[PBE] Mo3ReS8 (space group P-6m2, hexagonal) (remark: doubtful: it includes the strain energy of another functional's geometry): E_f = -0.7 eV per atom
[LDA] Li2MgPb (space group Fm-3m, cubic): E_f = -0.3 eV per atom